Calculated properties

r2SCAN run on anatase TiO2 in I4_1/amd, nitrogen on the oxygen site, charge state -1, C_2v symmetry finished: average N–Ti bond length over 3 bonds to the defect N = 1.889 Å, net spin magnetic moment = 0 Bohr magnetons
r2SCAN run on GaN, lithium on the gallium site paired with germanium on the gallium site, charge -1, Cs symmetry, local vibrational mode: the 3rd highest of 8, in a phonon gap finished: mode kinetic energy fraction on the defect Li = 0.46, fractional contribution to the mode's kinetic energy from the larger contributor of 2 nitrogen atoms 2.01 Å from the defect's lithium = 0.16, mode kinetic energy fraction on N at 2.01 Å from the defect Li atom (lower value of 2 such neighbors) = 0.11, modal KE fraction (N neighbour, 2.02 Å from defect Li) = 0.07, polar angle θ of the displacement relative to c (defect Li) = 29 degrees
r2SCAN+rVV10 run on unsupported (001) nanosheet comprising 6 cationic layers of orthorhombic Pca21-HfO2, polar c axis, -1.5% in-plane biaxial strain, unpassivated, face labels refer to the polarization before relaxation (remark: not checked against measurements; the film left that phase as it relaxed, and what it became depends on the search) finished: mean M–(μ_2-O) bond distance on the face with positive bound charge = 2.01 Å, ⟨q_Bader⟩ of O_2c at the positive polar surface = -1.27 e, mean M–(μ_3-O) bond distance on the face with positive bound charge = 2.05 Å, ⟨q_Bader⟩ of O_3c at the positive polar surface = -1.28 e, mean M–(μ_4-O) bond distance on the face with positive bound charge = 2.22 Å, ⟨q_Bader⟩ of O_4c at the positive polar surface = -1.35 e
B2GP-PLYP-D3(BJ)//ωB97X-D3(BJ) run on ionizing electron–FeBr2(CO) collision in the gas phase that yields the FeBr2 cation, a neutral CO fragment and 2 free electrons (remark: not checked against measurements) finished: reaction threshold energy from thermochemistry at 0 K = 10.37 eV